Calculated properties

The band of the bend of OH bonded to Si (mixed with the Si-O stretch of OH bonded to Si; one mode per cell) at the reacting site after the step O-MoCl3(OH)* + H2O → O-MoCl2(OH)2* + HCl (earlier: MoCl5 binds at O-H and loses Cl as HCl, then H2O replaces the grafted group's Cl with OH, releasing HCl) on α-cristobalite SiO2(101) surface with 4.9 single silanol groups per nm² (1.6 nm² supercell) was studied in PBEsol (remark: not checked against measurements; the product may have lower forms), where its per-cell infrared absorption intensity for light polarized normal to the surface equals 2.4 km/mol.